Within hybrid DFT (HSE06), an Au-for-Hf substitution in hafnium zirconate (HfZrO4) in Pc (an ordered alloy, in its lowest form at each charge) (remark: not checked against measurements) is found to have a relaxation volume ΔV_rel of the -1 charge state, Fermi energy at the valence band edge of 1.1 Å³, a relaxation volume in charge state -1 with the Fermi level at the conduction band minimum of -0.7 Å³, a biaxial strain coefficient of the formation energy ((001) plane, tensile strain positive) in charge state -1, Fermi energy at the valence-band maximum of 60 meV/% and a dE_f/dε (uniaxial stress ∥ [100], tensile ε > 0, q = -1, EF = E_VBM) of 2 meV/%. the reaction RuO2F2(g) + e⁻ → RuO2F⁻(g) + F(g) was studied in PBE0-D3(BJ)//ωB97X-D3(BJ) (remark: not checked against measurements), where its 0 K thermochemical threshold energy equals 0.06 eV. Within DFT (r2SCAN), a free-standing (110) slab, 2.35 nm thick, of columbium (Nb) in Im-3m (10 atomic layers, 300 K, current along [001]) (remark: not checked against measurements) is found to have a Sharvin conductance per unit width with EF shifted by -0.2 eV of 54.2 G₀/nm, a Sharvin conductance per unit width with EF shifted by -0.1 eV of 53.7 G₀/nm, a Sharvin conductance per unit width with EF shifted by +0.1 eV of 48.5 G₀/nm and a Sharvin conductance per unit width with EF shifted by +0.2 eV of 45.3 G₀/nm. gaseous RhI(CO)2 (name: dicarbonyliodorhodium) was studied in binary-encounter-Bethe (BEB) theory on Hartree-Fock orbitals with an ωB97M-V threshold (remark: not checked against measurements; Hartree-Fock's electronic state may differ from DFT's), where its σ_max (total electron-impact ionization) equals 14.8 Å² and its electron energy at the peak of the ionisation cross section equals 75 eV. Within r2SCAN+rVV10, Ti(OiPr)4 adsorbed on hydroxylated monoclinic HfO2(-111), with 2.3 terminal OH and 2.3 bridging OH per nm² (coverage 0.57 per nm², intact) is found to have a q_ads (Bader, net) of 0.00 e and an adsorption-induced vacuum level shift of -0.66 eV. a free-standing (100) film of 3 cation layers cut from body-centred tetragonal (P42/mnm) AlN (indexed on a 5.3 × 5.3 × 3.1 Å cell, bare) was studied in r2SCAN+rVV10 (remark: not checked against measurements), where its average cation Bader charge in cation layer 1 from the surface (averaged over both surfaces) equals 2.39 e and its average cation Bader charge in cation layer 2 from the surface (averaged over both surfaces) equals 2.42 e. Within ωB97M-V//r2SCAN+rVV10, the reaction O-[C3H9Si]* + Hf(OiPr)4 → O-Hf(OiPr)3* + [C3H9Si]OiPr (Hf(OiPr)4 = tetraisopropoxohafnium) at a full inhibitor layer of (dimethylamino)trimethylsilane (bound by SiMe3(NMe2) + H* → SiC3H9* + C2H7N; 2.8 per nm²), less one molecule per cell, on a-SiO2 slab with 4.1 surface OH per nm² (1.45 nm² cell) (remark: not checked against measurements; one patch of a glass that a learned potential made; the slab has a lower form) is found to have a ΔE_rxn (separated reactants → adsorbed products) of -1.21 eV and a ΔE_rxn (separated reactants → separated products) of -0.75 eV. Within DFT-PBEsol, Al on the Si site at the Σ11 (113)[1-10] symmetric tilt grain boundary in fluorite NiSi2 (one solute atom per 0.72 nm²) (remark: not checked against measurements) is found to have a ΔW_sep per solute atom (Rice-Wang), as-cleaved solute site, negative for embrittlement of 0.52 eV. Within rev-vdW-DF2, the reaction Ti(N(CH3)2)2Cp(NH)* → Ti(N(CH3)2)Cp(NH)* + N(CH3)2* on N/Ti-terminated TiN(100) (remark: this method puts whole depositions too far uphill) is found to have a surface reaction energy ΔE, each adsorbate in its own cell of -0.68 eV. Zn diffusion along the Σ7(321)[-111] STGB in fcc Al was studied in RPBE (remark: the same calculation in r2SCAN missed its lab check), where its energy of Zn in the substitutional position above its ground-state configuration there equals 0.00 eV, its energy of the Zn_Al–v_Al pair above the most favourable Zn configuration there equals 0.31 eV and its energy difference between the Zn interstitial or interstitialcy and the most stable state of Zn there equals 0.26 eV. an Ru atom inserted into amorphous LaAlO3 (charge +2, Fermi level at mid-gap, mean over cells' lowest sites) was studied in PBEsol on r2SCAN geometries (remark: not checked against measurements; a learned potential made the glass), where its heat of solution relative to bulk Ru equals 3.20 eV and its E_sol (ref. free Ru atom) equals -4.57 eV. An interstitial Ag atom in α-trisilicon tetranitride was studied in G₀W₀@r2SCAN + r2SCAN relaxation energies (remark: a lower state may be missing; less sure for a partly filled d or f shell; a charge may not be stable; the host's gap may be too narrow; not converged with the cell's size; not checked against measurements), where its donor level (1+/0) above Ev equals 5.21 eV and its acceptor level (0/1-) above Ev equals 5.26 eV. The reaction Hf(NMe2)4 → C8H23HfN4* + H* (by C-H scission; Hf(NMe2)4 = tetrakis(dimethylamido)hafnium) at a full inhibitor layer of aniline (bound by aniline → C6H6N* + ½ H2; 2.0 per nm²) on clean cobalt (0001) surface (1.47 nm² cell) was studied in r2SCAN+rVV10 (remark: an unconfirmed saddle; the inhibitors move aside, over an unknown barrier), where its QTAIM charge of the reacting C atom at the transition state equals 0.53 e and its QTAIM charge of the reacting H atom at the transition state equals -0.22 e. Within DFT (r2SCAN), Sn on Ga's site at the threading edge (a-type) dislocation in GaN in P63mc (Burgers vector 1/3⟨11-20⟩, line along [0001], glide plane (1-100), core structure: 5/7 ring, one defect per 10.4 Å of line) (remark: not checked against measurements) is found to have a +1/0 charge-state transition energy at the dislocation core, referenced to the bulk valence band edge of 1.49 eV and a 0/-1 charge-state transition energy at the dislocation core, referenced to the bulk valence band edge of 1.77 eV. An O atom (bonded to 1 In, 1 Ga and 1 Zn; to 1 In, 1 Ga and 2 Zn without the defect; 2.31 Å from the defect) at interstitial H (charge -1; as a hydroxyl; nearest metals In at 2.5 Å, In at 2.5 Å, In at 2.6 Å, Zn at 2.9 Å and Ga at 3.1 Å) in amorphous InGaZnO4 was studied in DFT (r2SCAN) (remark: such values missed their lab check; a learned potential made the glass; metals trap two of the electrons, and in HSE06 such forms are almost never as stable as charge +1; includes a lasting rearrangement of the glass), where its C_Q (e²qQ/h) of ¹⁷O equals 4.65 MHz and its asymmetry parameter η of the electric field gradient tensor equals 0.55. alpha-ditantalum carbide was studied in rev-vdW-DF2 (remark: not checked against measurements), where its temperature-dependent free energy of formation evaluated at 200 °C in the harmonic approximation equals -0.630 eV/atom, its temperature-dependent free energy of formation evaluated at 300 °C in the harmonic approximation equals -0.625 eV/atom and its temperature-dependent free energy of formation evaluated at 400 °C in the harmonic approximation equals -0.620 eV/atom. Within LDA on r2SCAN geometries, shear displacement of 1/2[1-11] across the (110) slip plane in nickel monoaluminide (NiAl) in Pm-3m (under 2% compressive biaxial strain in the plane) (remark: not checked against measurements) is found to have an unstable stacking-fault energy, also relaxed sideways of 788 mJ/m². Within HSE06 on r2SCAN geometries, an O atom (neighbours Ga at 1.84 Å (which has 4 O), Zn at 1.86 Å (3 O), In at 2.14 Å (5 O); 2.74 Å from the defect) at an O vacancy (charge +1; the missing O was bonded to 1 In and 3 Zn; nearest metals Zn at 1.7 Å, Zn at 1.7 Å, Zn at 1.9 Å, In at 2.4 Å and Ga at 3.6 Å) in a-InGaZnO (In:Ga:Zn = 1:1:4) (remark: a learned potential made the glass; this form is never the stable one in HSE06) is found to have a s-orbital spin population in the atom's PAW sphere of 0.004 electrons and an α minus β p-electron population in the atom's PAW sphere of 0.045 electrons. thermal RhSi ALD (first pulse: [RhCl(CO)2]2, second pulse: SiH2Cl2, substrate: Si-terminated RhSi(011), prototype: MnP, axes: b < a < c) (doses: 10 Pa for 2 s then 100 Pa for 10 s, with 5 s purges) was studied in a mean-field microkinetic model on optB88-vdW//rev-vdW-DF2 (worse than guessing on published processes) (remark: this model missed its lab check; growth from the precursor alone may be false; the model has no sink for the precursor's carbon, so any that stays limits growth; no sign that the precursor is stable; some by-products' volatility is assumed; saturation is unsure, as dense layers rebuild the surface; a dose's limit may be the assumed depth at some temperatures), where its upper temperature limit of the ALD window (scanned from 50 to 400 °C) equals 375 °C. Y5Ge4 in Cmce (r2SCAN structure, axes b < c < a) was studied in hybrid DFT (HSE06), where its Sharvin conductance per unit area through the (111) plane equals 0.250 ×10¹⁵ S/m². an isolated pair of neutral Ar and Cr atoms (lowest electronic state found, relative to the separate atoms) was studied in scalar-relativistic CCSD(T) (remark: not checked against measurements), where its E_int at R = 0.2 Å equals 8297.8 eV, its E_int at R = 0.25 Å equals 5260.7 eV, its E_int at R = 0.3 Å equals 3449.8 eV, its E_int at R = 0.35 Å equals 2352.5 eV, its E_int at R = 0.4 Å equals 1648.3 eV and its E_int at R = 0.45 Å equals 1186.2 eV. The reaction Mo(CO)6 → Mo(CO)5* + CO* at a full inhibitor layer of trimethylamine (bound by NMe3 → C3H8N* + ½ H2; 3.3 per nm²), less one molecule per cell, on bare Mo(110) (1.54 nm² cell, gas at 10 Pa) was studied in transition-state theory on rev-vdW-DF2//r2SCAN+rVV10 (remark: not checked against measurements; from a constrained structure, not a true saddle; the inhibitors move aside, over an unknown barrier; with estimated vibrations), where its log10 of the net rate per site in s⁻¹ at 150 °C, for this reaction in the absence of competing ones equals 4.2, its log10 of the net rate per site in s⁻¹ at 250 °C, for this reaction in the absence of competing ones equals 4.2 and its log10 of the net rate per site in s⁻¹ at 350 °C, for this reaction in the absence of competing ones equals 4.1. Within LDA on r2SCAN+rVV10 geometries, a short-circuited Al(111)/wurtzite Al0.67Sc0.33N(0001)/Al(111) capacitor (8 cation planes thick, ordered alloy with zigzag chains of the rarer cation, fcc Al strained to fit the film, abrupt single-domain model, with 1/3 O added for each outermost cation at its top interface, polarized toward the top interface) (remark: not checked against measurements; an electrode reconstructed; an electrode reconstructed in the reference capacitor; includes any change in the interface's reconstruction) is found to have an uncorrected reaction energy for adding oxygen to the stoichiometric interface from O2 at 0 K of -5.14 eV per O added. Within ωB97M-V//ωB97X-D3(BJ), the process WSCl2(g) + e⁻ → WSCl(g) + Cl⁺(g) + 2e⁻ (remark: not checked against measurements; a ground state's spin is unsure) is found to have a 0 K thermochemical threshold energy of 17.53 eV. The Zn-Zn pair (Zn_Si–Zn_Si) in diamond cubic elemental silicon (charge +1, spin 1/2, about C2h symmetry, nucleus: Si with 4 Si at 2.35 to 2.36 Å, 5.9 Å from the atom with the most spin, mean of 4 alike) was studied in PBEsol on HSE06 geometries (remark: probably depends on the cell's size; sensitive to the k-mesh), where its N↑ − N↓ in the atom's Voronoi cell equals 0.007 electrons. dissociative electron attachment to gas-phase SnH2Br yielding H⁻ and SnHBr was studied in CCSD(T)//ωB97X-D3(BJ) (remark: not checked against measurements), where its 0 K thermochemical threshold energy equals 0.84 eV. An added Al atom (bonded to 4 O at 1.77 to 1.82 Å; 2.8 Å into the monoclinic HfO2(001) from the electrode's outer plane) at Al on Hf's site (2.8 Å into the monoclinic HfO2(001) from the electrode's outer plane) in a stack of Ti3AlC(001)/m-HfO2(001)/Ti3AlC(001) stack was studied in r2SCAN ΔSCF (remark: atoms' shifts narrowly missed their lab check; one small model of the interface; the stack's own moments are left out; the frozen core made Al's shifts 12% off in test molecules), where its Al 2p XPS chemical shift from the mean line of the electrode interior in the defect-free stack equals 3.23 eV. A Nb-for-Al substitution in alpha-aluminum(III) oxide (charge -1, 3 unpaired electrons, no free-carrier scattering, 1e20 defects/cm³, averaged over directions) was studied in HSE06 (partly with r2SCAN force constants) + T-matrix and Boltzmann transport (remark: the same calculation in r2SCAN missed its lab check on dopants that give free carriers; the defect's scattering is probably a little low; leaves out scattering by the defect's spin or reorientation), where its 300 K lattice thermal conductivity with phonon MFPs boundary-limited to 20 nm equals 10.4 W/(m K), its 300 K lattice thermal conductivity with phonon MFPs boundary-limited to 100 nm equals 15.8 W/(m K) and its 300 K lattice thermal conductivity with phonon MFPs boundary-limited to 1000 nm equals 22.6 W/(m K). Within DFT (r2SCAN), nitrogen substituting for oxygen in amorphous indium gallium zinc oxide (In:Ga:Zn = 2:2:1) (at an O site originally bonded to Ga at 1.89 Å, In at 2.08 Å, In at 2.09 Å) (remark: a learned potential made the glass; not checked against measurements, and a related check on crystals missed; the RPA puts such levels lower in energy; one site in one model) is found to have a transition level (1+/1-) below Ec of 0.39 eV. rutile-structured TiO2 with 2 erbium substituted for titanium and 1 missing oxygen atom per 16 formula units (lowest arrangement found, stress-free, space group P1, the ideal rutile cell's axes a ≤ b) was studied in r2SCAN+rVV10 (remark: not checked against measurements; the rutile cell can't hold a distortion that may lower it), where its lattice parameter a equals 4.628 Å, its lattice constant b equals 4.650 Å, its c lattice parameter equals 3.038 Å, its V/f.u. equals 32.65 Å³ and its maximum deviation of the cell angles from 90° equals 2.7 deg. A vacancy of O next to a vacancy of O in cubic Sc2O3 in Ia-3 (in its lowest form at each charge) was studied in hybrid DFT (HSE06) (remark: the supercell may bias an open shell's anisotropy; not checked against measurements), where its ε(+1/0) − E_VBM at ΔV/V = -1.5% (hydrostatic) equals 4.396 eV, its ε(+1/0) − E_VBM at ΔV/V = +1.5% (hydrostatic) equals 4.418 eV, its Ev-referenced +1/0 charge-state transition energy at -2% biaxial strain in the (001) plane, most favourable orientation equals 4.312 eV, its Ev-referenced +1/0 charge-state transition energy at +2% biaxial strain in the (001) plane, most favourable orientation equals 4.346 eV, its defect level E(+1/0) − Ev in the most stable orientation, uniaxially stressed along [110] to -1% strain equals 4.413 eV and its defect level E(+1/0) − Ev in the most stable orientation, uniaxially stressed along [110] to +1% strain equals 4.403 eV. Within transition-state theory on rev-vdW-DF2//r2SCAN+rVV10, the etch step CF4(g) → CF3 (on 1 Cu) + F (on 3 Cu) (CF4 breaking its C-F bond) on bare Cu(111) (0.88 nm² cell) (remark: not checked against measurements) is found to have a log10 of the rate per vacant site in s⁻¹ for barrier crossing from the gas phase, 1 Torr and 25 °C of -24.6, a log10 of the rate per vacant site in s⁻¹ for barrier crossing from the gas phase, 1 Torr and 250 °C of -12.2, a log10 of the rate per vacant site in s⁻¹ for barrier crossing from the gas phase, 1 Torr and 600 °C of -5.3 and a log10 of the rate constant (s⁻¹) from the adsorbed state at 25 °C of -16.3.